Formula & Space group & System & Method & Remark & Result \\
\hline
Al4NPSb2 & R3m & on the lattice of Ga4NPSb2 & DFT-PBEsol & - & electronic DOS in a window of about ±0.2 eV centered on the Fermi energy 0.167 states/eV per atom \\
Ti5In4Si & P4/mmm & - & OFR2 & - & electronic DOS in a window of about ±0.2 eV centered on the Fermi energy 0.713 states/eV per atom \\
TaPt$_3$ & Pm-3m & - & TM & - & electronic DOS in a window of about ±0.2 eV centered on the Fermi energy 1.263 states/eV per atom; mean magnitude of the group velocity on the Fermi surface 2.540 10⁵ m/s \\
Nb$_3$Al$_2$Mo$_4$ & P-3m1 & under uniaxial strain of -4.5% in the [1-100] direction & DFT-HSE06 & doubtful: the k-mesh, or the interpolation on it, may be too coarse & electronic DOS in a window of about ±0.2 eV centered on the Fermi energy 0.389 states/eV per atom \\
MoSn$_2$S$_2$Se$_4$ & C2/m & - & rev-vdW-DF2 & - & electronic DOS in a window of about ±0.2 eV centered on the Fermi energy 0.523 states/eV per atom; largest atomic spin magnetic moment 0.473 Bohr magnetons \\
ordered Ta$_{0.25}$Nb$_{0.75}$B & Pm-3m & under uniaxial strain of -1.6% in the [110] direction & DFT-PBEsol & - & electronic DOS in a window of about ±0.2 eV centered on the Fermi energy 0.217 states/eV per atom; strain-induced change in total energy 3.601 meV/atom; uniaxial stress (tension positive) -5.979 GPa \\
Sc2Te & P-3m1 & - & r2SCAN+rVV10 & - & electronic DOS in a window of about ±0.2 eV centered on the Fermi energy 1.021 states/eV per atom \\
PtCoAl & C2/m & - & DFT (LDA) & - & electronic DOS in a window of about ±0.2 eV centered on the Fermi energy 1.024 states/eV per atom; degree of spin polarisation around E$_F$ -60.22 %; largest atomic spin magnetic moment 1.236 Bohr magnetons \\
Ba$_2$RuPbS$_6$ & P4/mmm & under 3 GPa & mBEEF & - & electronic DOS in a window of about ±0.2 eV centered on the Fermi energy 0.365 states/eV per atom; largest atomic spin magnetic moment 1.983 Bohr magnetons \\
Y$_2$ZrIr$_3$ & P4/mmm & +1% isotropic strain within the (001) plane & DFT (LDA) & doubtful & electronic DOS in a window of about ±0.2 eV centered on the Fermi energy 0.583 states/eV per atom \\
A15 V$_3$Co & - & uniaxially strained by +3% along [110], zero transverse strain & DFT-HSE06 & doubtful: the average over energy may be far from the value at the Fermi level itself, and can even change the other way & electronic DOS in a window of about ±0.2 eV centered on the Fermi energy 0.349 states/eV per atom \\
TaWRuNi$_5$ & Amm2 & - & vdW-DF-cx & - & electronic DOS in a window of about ±0.2 eV centered on the Fermi energy 0.674 states/eV per atom \\
SrMg$_2$Hg$_6$ & Immm & - & DFT-r2SCAN & - & electronic DOS in a window of about ±0.2 eV centered on the Fermi energy 0.336 states/eV per atom \\
TiCo$_8$ & I4/mmm & under uniaxial strain of -0.8% in the [001] direction & DFT-PBEsol & - & electronic DOS in a window of about ±0.2 eV centered on the Fermi energy 1.135 states/eV per atom; degree of spin polarisation around E$_F$ -60.85 %; largest atomic spin magnetic moment 1.377 Bohr magnetons; strain-induced change in total energy 0.421 meV/atom; uniaxial stress (tension positive) -1.350 GPa \\
UTi$_2$ & Fd-3m & - & HSEsol & - & electronic DOS in a window of about ±0.2 eV centered on the Fermi energy 1.193 states/eV per atom \\
VFeIrNi & Pmmm & +0.5% isotropic strain within the (001) plane & DFT (LDA) & doubtful & electronic DOS in a window of about ±0.2 eV centered on the Fermi energy 0.681 states/eV per atom; mean magnitude of the group velocity on the Fermi surface 3.010 10⁵ m/s; degree of spin polarisation around E$_F$ -34.75 %; largest atomic spin magnetic moment 1.863 Bohr magnetons \\
WRh$_3$ & Pm-3m & - & vdW-DF-cx & - & electronic DOS in a window of about ±0.2 eV centered on the Fermi energy 0.746 states/eV per atom; mean magnitude of the group velocity on the Fermi surface 3.878 10⁵ m/s; relative energy vs. the P63/mmc polymorph 59.09 meV/atom \\
ordered Mg$_{0.8}$Hg$_{0.2}$Te & R-3m & - & vdW-DF3-opt1 & - & electronic DOS in a window of about ±0.2 eV centered on the Fermi energy 0.261 states/eV per atom \\
Ge2SiC2 & C2/m & - & SOGGA & - & electronic DOS in a window of about ±0.2 eV centered on the Fermi energy 0.246 states/eV per atom \\
Nb2ReS4Se2 & P3m1 & - & optB88-vdW & - & electronic DOS in a window of about ±0.2 eV centered on the Fermi energy 0.872 states/eV per atom; largest atomic spin magnetic moment 0.195 Bohr magnetons \\
SrAg$_6$Sn$_2$ & P4/mmm & - & DFT-HSE06 & - & electronic DOS in a window of about ±0.2 eV centered on the Fermi energy 0.252 states/eV per atom \\
RuNi5Cu4 & P4/mmm & - & SOGGA & - & electronic DOS in a window of about ±0.2 eV centered on the Fermi energy 1.363 states/eV per atom \\
Hf$_2$TiW$_3$C$_2$ & P3m1 & +2.25% isotropic strain within the (0001) plane & BLYP & - & electronic DOS in a window of about ±0.2 eV centered on the Fermi energy 1.003 states/eV per atom \\
YIrSi$_3$ & I4mm & - & DFT-HSE06 & - & electronic DOS in a window of about ±0.2 eV centered on the Fermi energy 0.196 states/eV per atom \\